{"formula": "MnO4PTl", "sg": "P6_3, #173", "xc": "r²SCAN+U", "maximum local magnetic moment [μB]": 4.06, "μ0M [T]": 0.00, "energy of the lowest non-ferromagnetic order relative to the ferromagnetic state [meV per magnetic atom]": -3}
{"formula": "B2CoCrO6", "sg": "R-3, #148", "xc": "r²SCAN+U", "maximum local magnetic moment [μB]": 2.47}
{"formula": "Fe2LiMnO4", "sg": "P-1, #2", "xc": "r²SCAN+U", "maximum local magnetic moment [μB]": 4.16, "μ0M [T]": 0.60, "energy of the lowest non-ferromagnetic order relative to the ferromagnetic state [meV per magnetic atom]": -87}
{"formula": "GdO6VW", "sg": "Pc, #7", "xc": "r2SCAN", "maximum local magnetic moment [μB]": 6.85, "μ0M [T]": 0.00, "energy of the lowest non-ferromagnetic order relative to the ferromagnetic state [meV per magnetic atom]": -27}
{"formula": "MnPtReO7", "sg": "C2/m", "xc": "r2SCAN", "maximum local magnetic moment [μB]": 4.09, "μ0M [T]": 0.00, "energy of the lowest non-ferromagnetic order relative to the ferromagnetic state [meV per magnetic atom]": -10}
{"formula": "CsPdF4", "sg": "P4/mbm", "xc": "r2SCAN", "maximum local magnetic moment [μB]": 0.44, "μ0M [T]": 0.00, "energy of the lowest non-ferromagnetic order relative to the ferromagnetic state [meV per magnetic atom]": -28}
{"formula": "BaCo3O4", "sg": "P2/m, #10", "xc": "r²SCAN+U", "maximum local magnetic moment [μB]": 2.59, "μ0M [T]": 0.00, "energy of the lowest non-ferromagnetic order relative to the ferromagnetic state [meV per magnetic atom]": -24}
{"formula": "GdMn2Na3O6", "sg": "P-1, #2", "xc": "r²SCAN+U+rVV10", "maximum local magnetic moment [μB]": 6.81, "μ0M [T]": 0.00, "energy of the lowest non-ferromagnetic order relative to the ferromagnetic state [meV per magnetic atom]": -24}